BaNiIn2 [Cmcm] by r2SCAN → shear modulus 25 GPa, Young's modulus 63 GPa
Sn$_3$PO$_4$F$_3$ [R3] by r2SCAN+rVV10 → shear modulus 16 GPa, Young's modulus 40 GPa
TaLu$_3$N$_4$ [Pm$\bar{3}$m] by r2SCAN → shear modulus 172 GPa, Young's modulus 410 GPa
Pd$_2$Hf$_3$ [I4/mmm], spin-paired calculation by r2SCAN → shear modulus 41 GPa, Young's modulus 111 GPa
CrZr$_4$Si$_3$ [I4/mcm] by r2SCAN → shear modulus 73 GPa, Young's modulus 184 GPa
MgTmLa$_2$ [Fm$\bar{3}$m] by PBE → shear modulus 14 GPa, Young's modulus 36 GPa
ReCs$_2$Cl$_6$ [Fm$\bar{3}$m] by r2SCAN+rVV10 → shear modulus 9 GPa, Young's modulus 22 GPa
BeTiSi [P6$_3$/mmc] by PBE → shear modulus 104.1 GPa, Young's modulus 249 GPa
MoTiC$_2$ [P6$_3$/mmc] by r2SCAN → shear modulus 197.2 GPa, Young's modulus 484 GPa
ZnGdSi [P6$_3$/mmc] by r2SCAN → shear modulus 64 GPa, Young's modulus 156 GPa
SnIr [P2$_1$3] by r2SCAN → shear modulus 47 GPa, Young's modulus 131 GPa
Rb4PbO3 [Pbca] by r2SCAN+rVV10 → shear modulus 12 GPa, Young's modulus 30 GPa
PdBa$_2$O$_3$ [Immm] by r2SCAN+rVV10 → shear modulus 49 GPa, Young's modulus 126 GPa
Pt$_2$MgY [Fm$\bar{3}$m] by r2SCAN → shear modulus 22 GPa, Young's modulus 63 GPa
Mo2Ni3Si [P63/mmc] by r2SCAN → shear modulus 145 GPa, Young's modulus 367 GPa
BePtTi [Pnma] by r2SCAN → shear modulus 26 GPa, Young's modulus 74 GPa
ScPtAs [Pnma] by r2SCAN → shear modulus 57 GPa, Young's modulus 150 GPa
AlNdTeO$_6$ [P$\bar{3}$1c] by r2SCAN+rVV10 → shear modulus 77 GPa, Young's modulus 199 GPa
Mg4ZnO5 [I4/m], no spin by r2SCAN → shear modulus 120 GPa, Young's modulus 293 GPa
MoSi2-type Al$_2$Os, spin-paired calculation by r2SCAN → shear modulus 157 GPa, Young's modulus 376 GPa
Cs2HgSiO4 [C2] by r2SCAN+rVV10 → shear modulus 17 GPa, Young's modulus 47 GPa
PbCsAs [P3m1] by r2SCAN+rVV10 → shear modulus 12.5 GPa, Young's modulus 32.1 GPa
Th2C [Pmmn] by r2SCAN → shear modulus 47 GPa, Young's modulus 116 GPa
RbAlTi2O6 [C2/m] by r2SCAN+rVV10 → shear modulus 35 GPa, Young's modulus 90 GPa